{"formula": "α-cristobalite SiO2(101) with 4.9 single silanols per nm²", "case": "reaction O-SiHMe2* + NH3 → O-SiMe2(NH2)* + H2 (co-reactant's ligand exchange; following O-H* + SiH2Me2 → O-SiHMe2* + H2; the grafted Si is bonded to one O of the surface), 1.63 nm² cell", "xc": "transition-state theory on HSE06-D3(BJ)//r²SCAN+rVV10 with a ωB97M-V cluster correction", "remark": "r2SCAN+rVV10 missed its lab check on barriers", "log10 k for the surface reaction of the adsorbed reactant (k in s⁻¹, 300 °C)": -2.1, "log10 k for the surface reaction of the adsorbed reactant (k in s⁻¹, 400 °C)": -0.3}